DFT results

crystal & space group & functional & result \\
\hline
K$_{2}$HfBr$_{2}$Cl$_{4}$ & C2/m & r²SCAN+rVV10 & elastic stiffness constant C$_{11}$ 28.7 GPa; elastic stiffness constant C$_{12}$ 11.9 GPa; elastic stiffness constant C$_{13}$ 12.6 GPa; elastic stiffness constant C$_{22}$ 30.7 GPa; elastic stiffness constant C$_{23}$ 8.1 GPa; elastic stiffness constant C$_{33}$ 23.2 GPa \\
CaLaIr2Al & Imm2 & r2SCAN & elastic stiffness constant C$_{11}$ 180 GPa; elastic stiffness constant C$_{12}$ 87.9 GPa; elastic stiffness constant C$_{13}$ 70.8 GPa; elastic stiffness constant C$_{22}$ 190 GPa; elastic stiffness constant C$_{23}$ 52.0 GPa; elastic stiffness constant C$_{33}$ 139 GPa \\
IrBiP & P2$_{1}$/c & r2SCAN & elastic stiffness constant C$_{44}$ 82.8 GPa; elastic stiffness constant C$_{55}$ 76.7 GPa; elastic stiffness constant C$_{66}$ 100 GPa; elastic stiffness constant C$_{15}$ 10.9 GPa; elastic stiffness constant C$_{25}$ -22.3 GPa; elastic stiffness constant C$_{35}$ -18.6 GPa \\
Ca$_{3}$Fe$_{2}$O$_{6}$ & I4/mmm & r²SCAN+U & elastic stiffness constant C$_{11}$ 193 GPa; elastic stiffness constant C$_{12}$ 152 GPa; elastic stiffness constant C$_{13}$ 72.0 GPa; elastic stiffness constant C$_{33}$ 227 GPa; elastic stiffness constant C$_{44}$ 54.5 GPa; elastic stiffness constant C$_{66}$ 105 GPa \\